Calculated properties

According to HISS, In on Hf's site in HfO2 in Pca21 (net spin 1 μB at charge 0 and 0 μB at charge -1) (remark: the same atoms are lower as another defect; such barriers missed their lab check, and real ones can be far lower) has a classical h⁺ capture barrier (CCD curve crossing, q_initial = -1) of 0.01 eV and a non-radiative hole-capture barrier by Marcus theory, starting from charge state -1 of 0.01 eV.

According to r2SCAN+rVV10 on rescaled r2SCAN geometries, He bound to the Al vacancy in cubic Mo-Al compound Mo3Al in #223 (remark: not checked against measurements) has a base-10 logarithm of the number of vacancies per host atom needed to bind half of the helium atoms at 100 °C of -37.3, a base-10 logarithm of the number of vacancies per host atom needed to bind half of the helium atoms at 400 °C of -20.8 and a base-10 logarithm of the number of vacancies per host atom needed to bind half of the helium atoms at 800 °C of -13.1.

At the r²SCAN level, polar orthorhombic (Pca21) ZrO2 with Sr on 3.12% of the cation sites and Nb on 6.25% of the cation sites (stress-free, one quasi-random Zr29Nb2SrO64 cell, lowest unconstrained path found for polarization reversal in 32 formula units) (remark: not checked against measurements) shows an energy barrier for polarization reversal of 26.6 meV per formula unit.

At the rev-vdW-DF2 level, an ordered monolayer of the carboxylic acid C13H26O2 (R-COOH → RCOO* + ½ H2, R = dodecyl) on bare WC(0001), ending in W (4.55 molecules per square nanometre, with 1 in the computational cell) (remark: this kind of calculation missed its lab check; such changes were mostly too negative; a carboxylate has bent over, and binds through its carbon too) shows a work function difference (coated minus uncoated) of -0.60 eV.

At the r2SCAN+rVV10 level, the band of the Si-N stretch of NH bonded to C and Si (mixed with the rock of SiH2 bonded to N and O; one mode per cell) at the reacting site before the step O-SiH2(NHtBu)* + H2O → O-SiH2(OH)* + tBuNH2 (earlier: SiH2(NHtBu)2 binds at O-H and loses NHtBu as tBuNH2) on amorphous InGaZnO4 surface with 6.9 OH groups per nm² (in-plane cell area of 1.2 nm²) (remark: such values missed their lab check in r2SCAN+rVV10; one small patch, and a learned potential made the glass) shows a harmonic frequency of 618 cm^-1.

At the LAK on r2SCAN geometries level, 7.6×10²⁰ cm⁻³ O-doped SiC (polytype 3C, F-43m, Si-site dopant fraction 1.56%) (ordered uncharged dopants of point symmetry mm2, r2SCAN-optimized lattice of the undoped material, spin-orbit effects ignored) (remark: not checked against measurements) shows a CB velocity ratio (doped/undoped, corrected for zone folding, at the EF expected for 1 e⁻ per dopant) of 0.94, a conduction-band spectral weight after unfolding, at the energy one electron per impurity atom would reach of 93 %, an O character of the conduction band at the Fermi level corresponding to one electron per dopant of 1.0 % and a replaced-atom character of the undoped conduction band at the energy corresponding to a filling of one electron per dopant of 1.2 %.

At the rev-vdW-DF2 level, inward diffusion of O at the Co/Si-terminated CoSi(100) surface (the most weakly bound atom of an adsorbed layer of 10.3 O atoms/nm² (8 per cell), with the others left on the surface, from its most stable site up to 2.15 Å deep to that 2.15 to 4.3 Å deep) (remark: not checked against measurements; not the effective barrier, as the route passes a lower minimum that would trap the atom) shows an energy of the saddle point relative to the starting site, without zero-point energy of 2.34 eV.

At the optB88-vdW on rev-vdW-DF2 geometries level, an ordered monolayer of the alcohol C10H5F17O (R-OH → RO* + ½ H2, R = 1H,1H,2H,2H-perfluorodecyl) on bare Ir(111) (remark: not checked against measurements; a thicker slab probably binds a little more strongly; a small difference, which magnifies errors) shows a ΔE per added molecule (2.24 → 2.62 molecules/nm², ΔE < 0 favorable) of -0.9 eV and a ΔE per added molecule (2.62 → 3.14 molecules/nm², ΔE < 0 favorable) of -1.7 eV.

At the r²SCAN level, O_N-doped cubic BN (F-43m) at 1.56% N-site occupancy (1.3×10^21 cm^-3) (regularly spaced neutral dopants, constrained to the pristine r2SCAN cell, no SO coupling) (remark: not checked against measurements) shows a doping-induced valence band edge shift (aligned at the host cores) of -0.053 eV, an unfolded weight at the valence band edge Ev of 98 %, a VBM weight on O of 0.6 %, an EC(doped) − EC(undoped) with the host cores aligned of -0.097 eV, an unfolded spectral weight of the conduction band minimum of 97 % and an atom-projected weight of O at the conduction band edge EC of 2.0 %.

According to PBEsol, Mg substituting for Co at the coincidence interface of Si-terminated CoSi2(111) with N-terminated WC-type TaN(0001) (one solute per 0.86 nm² of interface, lattice-matched at 7:12 surface cells with a 10.9° twist, mismatch strain of -2.2% and -2.2% taken up by TaN) (remark: the same calculation in r2SCAN missed its lab check; an idealized interface, with no sites tried inside the TaN; may depend strongly on the coverage; a lower structure may exist; the clean interface may be only metastable; the conductor would break within itself first; the fracture surfaces are metastable) has a Δ(2γ_int) per solute atom in the Rice-Wang model, solute on the TaN fracture surface (negative = embrittling) of -1.03 eV.

According to r2SCAN on HSE06 geometries, an yttrium–vacancy defect pair (YAl–VO) in sapphire (Al2O3) (charge -1, spin 1/2, about C1 symmetry, nucleus: Al with 5 O at 1.88 to 2.07 Å, 2.87 Å from the atom with the most spin) has a ²⁷Al quadrupolar coupling constant of -11.5 MHz and a net unpaired spin inside the atomic Voronoi polyhedron of 0.161 electrons.

At the r2SCAN+rVV10 level, one adsorbed Ge atom on an Re(0001) substrate shows a nearest Re neighbor distance at the minimum-energy binding site of 2.53 Å, a perpendicular height over the clean surface's highest atom, in the most favorable site of 1.97 Å, a Bader charge at the most stable site of -0.01 e, an unsigned Hirshfeld spin moment of the adatom in its ground-state adsorption site of 0.00 Bohr magnetons and a ΔE(hcp − fcc) of 0.187 eV.

At the HSE06 on r2SCAN geometries level, an O atom (bonded to 3 Ga; 3.22 Å from the defect) at an O vacancy (charge 0; the missing O was bonded to 2 Ga and 2 Zn; nearest metals Zn at 1.6 Å, Zn at 1.6 Å, Ga at 1.9 Å, Ga at 2.5 Å and Ga at 3.5 Å) in amorphous GaZnO_x (Ga/Zn = 2/1) (remark: such values missed their lab check; a learned potential made the glass) shows an oxygen-17 quadrupolar coupling C_Q of 5.09 MHz.

At the ωB97M-V/SMD//B3LYP-D4 level, the Si(NH2)2(OH)-NHSiH3 + H3O⁺ acid hydrolysis reaction in water (Si–N cleavage, silicon nitride cluster model) (with 6 extra explicit water molecules and 1 M etchant, via an associative route) (remark: this method missed its lab check) shows a G_rel of the 4th intermediate (adduct, 25 °C, separated reactants as reference) of -18.9 kJ/mol, a Gibbs free energy of TS5 (H transfer) relative to the separated reactants at 25 °C of -3.2 kJ/mol, a ΔG for forming the fifth intermediate, an adduct, from the separate reactants at 25 °C of -22.8 kJ/mol, a ΔG‡ of the Si-N bond-breaking transition state TS6 with respect to the separated reactants at 25 °C of -9.5 kJ/mol and a ΔG of the product complex vs. separated reactants (25 °C) of -106.1 kJ/mol.

According to PW6B95-D3(BJ)//ωB97X-D3(BJ), the gas-phase oxidative-addition pathway from Ru(CH2CHCH2)2 + H2O to RuH(CH2CHCH2)2(OH) (remark: the same calculation in ωB97M-V missed its lab check on activation energies) has an enthalpy of activation at 298 K (singlet pathway, from separated reactants) of 38.0 kJ/mol.

According to TASK on r2SCAN geometries, Zn2SnO4 (P4122) with W on 3.12% of the Zn sites (7.7×10²⁰ cm⁻³) (periodic array of neutral dopants, site beside 6 O, at the undoped r2SCAN lattice, site symmetry 2, no spin-orbit coupling) (remark: not checked against measurements) has a total magnetic moment per dopant of 3.03 Bohr magnetons, a magnetic moment of the tungsten atom of 2.39 Bohr magnetons and a spin moment on the atoms adjacent to W of 0.01 Bohr magnetons.

According to PBEsol on HSE06 geometries, an O vacancy (charge +1; spin moment 1 μB; 2.0 Å into the amorphous SiO2 from the interface at the Si face (0001) of 4H-SiC; nearest its centre are O at 1.6 Å, Si at 1.9 Å and C at 2.2 Å) in a stack of 4H-SiC substrate with its polar faces covered by nitrided SiO2 (remark: atoms' shifts narrowly missed their lab check; one small model of the interface; atoms move off their sites; the carrier is trapped on other atoms nearby) has an initial-state C 1s XPS shift produced by the defect at a single atomic site 3.4 Å from its center of 0.34 eV, an initial-state contribution to the defect-induced Si 2p binding-energy shift ΔEB of an individual atom 3.6 Å from the defect center (algebraically lower of 2 distinct shifts at that distance) of 0.29 eV, an initial-state contribution to the defect-induced Si 2p binding-energy shift ΔEB of an individual atom 3.6 Å from the defect center (algebraically higher of 2 distinct shifts at that distance) of 0.54 eV and an initial-state C 1s XPS shift produced by the defect at a single atomic site 3.8 Å from its center of 0.70 eV.

At the r2SCAN+rVV10 level, the etch step *GeF + HF(g) → *GeF-F + H (on 1 O) (HF splitting its H-F bond) on fluorinated rutile GeO2(110), with 5.6 terminal F and 5.6 bridging F per nm² (1.07 nm² cell) (remark: other bonds change too; sensitive to the slab's thickness; charges from the smooth valence density) shows a sum of the Bader charges of the atoms from the gas phase at the TS of 0.01 e.

At the HSE06 level, a single germanium vacancy near the boundary between SiO2 and (110) Si0.75Ge0.25 pseudomorphically strained to silicon (8.7 Å into Si0.75Ge0.25 from interface no. 1, site having 2 Ge and 2 Si atoms as bonding partners) (remark: one site in one model; one charge is only metastable; this method missed its lab check) shows a vertical charge transition level above the Si0.75Ge0.25 VBM (charge -2 → -3) of 1.38 eV, a reorganisation energy released in charge state -3 after vertical charge transition from -2 of 0.18 eV, a vertical charge transition level above the Si0.75Ge0.25 VBM (charge -3 → -2) of 1.05 eV, a reorganisation energy released in charge state -2 after vertical charge transition from -3 of 0.16 eV and a mass-weighted atomic displacement on charge capture or emission, ΔQ (-2/-3) of 3.3 amu^½ Å.

At the HSE06 level, a chromium substitutional (CrGe) in diamond-cubic Ge in #227 (at the measured lattice, charge -1, spin 3/2, about C3v symmetry, nucleus: Ge with 4 Ge at 2.45 to 2.46 Å, 6.17 Å from the atom with the most spin, mean of 6 alike) (remark: may be spin-contaminated; sensitive to the k-mesh) shows a net unpaired spin inside the atomic Voronoi polyhedron of -0.018 electrons, an integrated s spin density inside the atomic PAW sphere of -0.001 electrons, a p contribution to the site's PAW-sphere spin magnetisation of -0.010 electrons and a d-orbital spin population in the atom's PAW sphere of -0.001 electrons.

According to LDA, polar orthorhombic (Pca21) Hf0.5Zr0.5O2 with Ba on 3.12% of the cation sites and compensating vacancies on 1.56% of the O sites (in-plane lattice fixed to the polar phase's (001) plane at -3% biaxial strain, most stable orientation of this phase, one Zr16Hf15BaO63 special quasirandom structure) (remark: not checked against measurements) has a smallest of the three pseudocubic lattice parameters of 4.849 Å, an intermediate pseudocubic lattice parameter of 5.061 Å and a largest pseudocubic lattice parameter of 5.274 Å.

According to CCSD(T)//ωB97X-D3(BJ), the reaction of InHCl2 with H2 to form InH2Cl and HCl in the gas phase (remark: the same calculation in ωB97M-V missed its lab check on activation energies; its basis overbinds saddles with such heavy atoms, so the barrier is probably too low) has an enthalpy of activation at 298 K (singlet pathway, from separated reactants) of 128.8 kJ/mol.

At the LAK on r2SCAN geometries level, a Ga atom (with a share of the trapped electrons; neighbours O at 1.84, 1.89 and 1.94 Å; nearest metal In at 2.74 Å; 1.8 Å from the defect) at an O vacancy (charge 0; the missing O was bonded to 2 In and 1 Ga; nearest metals In at 1.8 Å, Ga at 1.8 Å, In at 2.5 Å, Ga at 3.6 Å and Ga at 3.6 Å) in amorphous InGaO_x (In/Ga = 1/2) (remark: such values missed their lab check; a learned potential made the glass) shows a nuclear quadrupole coupling constant C_Q of ⁷¹Ga of -16.4 MHz and a quadrupolar asymmetry of 0.73.

At the LAK on r2SCAN geometries level, a Ga atom (bonded to 4 O; 3.46 Å from the defect) at an O vacancy holding two H (charge +2; as one H on metal and a hydroxyl; the missing O was bonded to 2 Ga and 2 Zn; nearest metals Zn at 1.5 Å, Ga at 1.9 Å, Zn at 2.2 Å, Ga at 2.3 Å and Ga at 3.3 Å) in amorphous In-Ga-Zn oxide (In:Ga:Zn = 1:3:2) (remark: such values missed their lab check; a learned potential made the glass) shows a nuclear quadrupole coupling constant C_Q of ⁷¹Ga of 16.1 MHz.

At the CCSD(T)//ωB97X-D3(BJ) level, the reaction of TaCl5 with CH3SH to form Ta(CH3S)Cl4 and HCl in the gas phase (remark: the same calculation in ωB97M-V missed its lab check on transition metals' reaction enthalpies) shows an enthalpy of reaction at 298 K of 13.6 kJ/mol.

At the HSE06 level, an iridium-on-magnesium substitution (IrMg) in Al2MgO4 spinel in #227 shows a 0–0 transition energy for electron capture starting from charge state +1 of 4.18 eV, a Franck–Condon shift for electron capture at charge +1 of 1.32 eV, an average phonon energy ⟨ħω⟩ for electron trapping at a defect of charge +1 of 80 meV, a Huang–Rhys factor S (lower bound, electron capture, q = +1) of 16.5, a classical barrier for electron capture by multiphonon emission at a center of charge +1 of 1.54 eV and a peak emission energy Eem for electron capture at charge +1 (if radiative) of 2.86 eV.

At the PBE0-D3(BJ)//ωB97X-D3(BJ) level, gas-phase [Cu(iPr-amd)] + NH2 ⟶ [Cu(CH3CH(CH3)NC(CH2)NCH(CH3)CH3)] + NH3 (iPr-amd: N,N'-diisopropylacetamidinate) (remark: the same calculation in ωB97M-V missed its lab check on transition metals' reaction enthalpies) shows an enthalpy of reaction at 298 K of -46.6 kJ/mol.

At the r2SCAN+rVV10 level, the etch reaction GaF3(s) + iPrOH(g) → GaF2(OiPr)(g) + HF(g) of bulk GaF3 crystal in R-3c shows an overall reaction energy, normalised to the number of atoms removed of 3.04 eV.

At the HSE06 level, an Al atom (bonded to 3 O at 1.81 to 1.91 Å and 1 Al at 2.48 Å; 1.9 Å from the defect's centre; 5.0 Å into the amorphous Al2O3 from the interface at the C face (000-1) of 4H-SiC) at an O vacancy (charge 0; 5.3 Å into the amorphous Al2O3 from the interface at the C face (000-1) of 4H-SiC) in a stack of Al2O3 on 4H-SiC(0001) (remark: one small model of the interface) shows an aluminum partial atomic charge (IAO scheme, ground state) of 0.93 e.

According to r2SCAN-D4//ωB97X-D3(BJ), a ligand-exchange intermediate for ReCl5(g) + AlH(CH3)2(g) → ReHCl4(g) + Al(CH3)2Cl(g) (triplet, with both the old and the new bonds, off the path) (remark: not checked against measurements; strong spin-orbit coupling is left out) has a relative enthalpy ΔH at 298 K (isolated reactants taken as zero) of -165.7 kJ/mol.

At the harmonic transition-state theory on rev-vdW-DF2 level, MoOCl4* + SiCl3* → MoOCl3* + SiCl4* on Mo5Si3(110) (Si termination) (remark: this method missed its lab check on barriers; the barrier may be too low, as DFT didn't follow the whole path; a much lower path may exist) shows a log10 of the forward rate constant in s⁻¹ at 200 °C, per site at unit coverages of -0.6, a log10 of the forward rate constant in s⁻¹ at 300 °C, per site at unit coverages of 1.7 and a log10 of the forward rate constant in s⁻¹ at 400 °C, per site at unit coverages of 3.3.

At the LDA level, Ca,W-codoped polar orthorhombic ZrO2 (Pca2₁) with 6.25% Ca and 6.25% W on the cation sites (σ = 0, Zr28Ca2W2O64 SQS (one configuration), homogeneous P reversal through Pbcm, O anions traversing the metal planes) (remark: the same calculation in r2SCAN+rVV10 missed its lab check; real films switch at far lower fields) shows an intrinsic Ec from the steepest slope of the path (forward) of 14.8 MV/cm and an ideal coercive field from the steepest point of the switching energy profile, backward of 15.3 MV/cm.